Cs3RbAu2HCl [Pm] by PBEsol (remark: doubtful) -> mean electron effective mass 0.56 electron masses
GaAlPSb [Pmm2] by TM -> mean electron effective mass 0.16 electron masses
CsLiCdS2 [P3m1] by LDA (VWN) -> mean electron effective mass 0.20 electron masses
CdZn4STe4 [Imm2] by PBEsol -> mean electron effective mass 0.09 electron masses
SrSbAsO6 [P312] by PBEsol -> mean electron effective mass 0.41 electron masses
Zn2AlNO2 [Cmc2_1] by HSE06 -> mean electron effective mass 0.29 electron masses
ordered Mg0.4Hg0.6Te [I-4m2] by PBEsol (remark: doubtful: the gap is so narrow that the bands may be inverted) -> mean electron effective mass 0.04 electron masses
AuNO2F6 [P2/m] by TASK (remark: doubtful) -> mean electron effective mass 3.11 electron masses
K4Ca2Cd2BiSb3 [Fmm2] by LDA -> mean electron effective mass 0.10 electron masses
FrLi3S2 [P-3m1] by BLYP+D4+SOC -> mean electron effective mass 0.40 electron masses
Ba3Sc2Cu2O5Te2 [I4/mmm] by r2SCAN -> mean electron effective mass 0.35 electron masses
CsMg4SbBi2 [P4/mmm] by r2SCAN (remark: doubtful) -> mean electron effective mass 0.30 electron masses
Sr2CdSe2F2 [P-4m2] by PBEsol -> mean electron effective mass 0.26 electron masses
Lu2BiPO8 [C2] by r2SCAN -> mean electron effective mass 0.78 electron masses
CdZn2SSe2 [Cm] by r2SCAN -> mean electron effective mass 0.13 electron masses
BaCd2S3 [Immm] by HSE06 -> mean electron effective mass 0.18 electron masses
ScInAlN3 [P3m1] by WC -> mean electron effective mass 0.53 electron masses
CdHgC4N4SeS3 [P1] by r2SCAN -> mean electron effective mass 1.48 electron masses
Cd2Sn2P3Sb [C2] by HSE06 -> mean electron effective mass 0.06 electron masses
Cu2InGaS4 [I-42m] by r²SCAN+D3(BJ)-ATM -> mean electron effective mass 0.13 electron masses
MgCdZnSe3 [P6_3mc] by r²SCAN+rVV10 -> mean electron effective mass 0.14 electron masses
InGaAl6N8 [P3m1] by vdW-DF3-opt2 -> mean electron effective mass 0.36 electron masses
potassium azide [P4/mmm] by PBEsol -> mean electron effective mass 0.69 electron masses
Ga8P4As3Sb [P3m1] by HISS+SOC -> mean electron effective mass 0.19 electron masses
ScInS2 [R-3m] by r2SCAN -> mean electron effective mass 0.87 electron masses
YScIn2N4 [C2/m] by PBEsol -> mean electron effective mass 0.21 electron masses
MnGe2SeTe2 [P3m1] by HSE06 (remark: not the ground state; doubtful: the gap is so narrow that the bands may be inverted) -> mean electron effective mass 0.18 electron masses
KRb3SeTe [R3m] by r2SCAN -> mean electron effective mass 0.33 electron masses
KRbS [P6_3/mmc] by MN15-L -> mean electron effective mass 0.37 electron masses
Li4Se3S [P3m1] by MS2 -> mean electron effective mass 0.37 electron masses
Mg4As2O [I4/mmm] by LDA -> mean electron effective mass 0.27 electron masses
Ag2HgGeS4 [I-4] by MS1 -> mean electron effective mass 0.11 electron masses